Simulation summary

V4ZnC2P (space group #187) by DFT (PBEsol) -> formation enthalpy -0.62 eV atom⁻¹
TiOsAl2 intermetallic (space group #216) by HSE06 hybrid DFT -> calculated direct gap Eg,dir 0.768 eV
Sn3SeS5 (space group #146) by rev-vdW-DF2 (remark: doubtful: it includes the strain energy of another functional's geometry) -> formation enthalpy -0.50 eV atom⁻¹
Ba2ZnIn (space group Fm-3m) by r2SCAN meta-GGA (remark: without LO-TO splitting) -> highest-frequency Γ mode without LO–TO splitting 94 cm^-1
HgZnSeS (space group Cc) by HSE06 hybrid DFT -> calculated bandgap energy 1.22 eV
MgCeSn intermetallic (space group #139) by DFT (PBEsol) -> volume per atom 26.3 Å³ per atom
TiRh4Al3 (space group I4/mmm) by DFT (PBEsol) (remark: without LO-TO splitting) -> highest-frequency Γ mode without LO–TO splitting 373 cm^-1
Au2Cu2SnBi intermetallic (space group #107) by MACE-MPA-0 (machine-learned potential) (remark: without LO-TO splitting) -> highest-frequency Γ mode without LO–TO splitting 162 cm^-1
LaGa2Sb (lanthanum gallium antimonide) (space group #123) by MACE-MPA-0 (machine-learned potential) -> formation enthalpy -0.61 eV atom⁻¹
CaPt2GaSi (calcium platinum gallium silicide) (space group #107) by HSE06 hybrid DFT -> bulk modulus K 112 GPa
CaPtPb2O6 (calcium platinum lead oxide) (space group #65), +3% uniaxial strain along [100] by MACE-MPA-0 (machine-learned potential) -> volume per atom 15.1 Å³ per atom
CdZn3Se4 (cadmium zinc selenide) (space group #156) by r2SCAN meta-GGA -> volume per atom 24.2 Å³ per atom
TaHfCN (space group #160) by PET-OMAD-S (machine-learned potential) -> formation enthalpy -1.27 eV atom⁻¹
Al4P3N (space group #221) by HSE06 hybrid DFT (remark: doubtful: the cell and its end members may not have kept one structure) -> ΔE_mix vs. Fm-3m AlN and Fm-3m AlP 421.6 meV atom⁻¹
Sc3Co2Pd intermetallic (space group #123) by DFT (PBEsol) -> volume per atom 15.5 Å³ per atom
Y2AlGaN4 (yttrium aluminum gallium nitride) (space group #12) by r2SCAN meta-GGA -> lowest q = 0 optical phonon frequency ν_opt (minus sign if imaginary) 101.0 cm^-1, average high-frequency dielectric constant 7.551, long-wavelength refractive index n∞ averaged over polarisation directions 2.748
Ca2Al3 (space group Fdd2) by vdW-DF3-opt2 -> calculated bandgap energy 0.00 eV
TiZnBi (space group I4/mmm), +3.6% shear strain between [110] and [001] by r2SCAN+SOC -> density of electronic states g(E) within roughly 0.2 eV on either side of the Fermi level 0.582 states/eV per atom, energy difference ΔE with respect to the unstrained lattice 3.749 meV atom⁻¹, τ_shear 1.639 GPa
Ti6AlSi (space group P-6m2) by DFT (PBEsol) -> lowest q = 0 optical phonon frequency ν_opt (minus sign if imaginary) 123.2 cm^-1
InBPAs (space group Pmm2) by r2SCAN meta-GGA -> bulk modulus K 92 GPa
CaLa2HfO6 (calcium lanthanum hafnium oxide) (space group #146) by DFT (PBEsol) -> C13 65.74 GPa, C33 125.1 GPa, C44 56.24 GPa, Poisson's ratio (Hill) 0.285, aggregate compressional wave velocity VP 5.309 km/s, transverse elastic wave velocity in the polycrystal 2.909 km/s
MgRuPb2O6 (magnesium ruthenium lead oxide) (space group #12) by HSE03 -> density of electronic states g(E) within roughly 0.2 eV on either side of the Fermi level 0.172 states/eV per atom, spin polarization near EF 95.72 %, max. atomic spin moment ms 1.501 Bohr magnetons
CsPbBiF6 (space group P312) by r2SCAN meta-GGA -> volume per atom 24.4 Å³ per atom
SrNiCuZn intermetallic (space group #160) by HSE06 hybrid DFT -> density of electronic states g(E) within roughly 0.2 eV on either side of the Fermi level 0.403 states/eV per atom, average band velocity magnitude at EF 6.616 10⁵ m/s